Simulation summary

r2SCAN+rVV10 predicts that Mg4SnGe11Se24 [P312] has a bulk modulus B$_{0}$ of 34 GPa. r²SCAN predicts that In$_{8}$Rh$_{3}$Li$_{5}$ [Pm$\bar{3}$m] has a bulk modulus B$_{0}$ of 76 GPa. r²SCAN predicts that ReSc$_{3}$C$_{4}$ [Immm] has a bulk modulus B$_{0}$ of 203 GPa. r²SCAN gives aluminum selenide [Imm2] a bulk modulus B$_{0}$ of 33 GPa.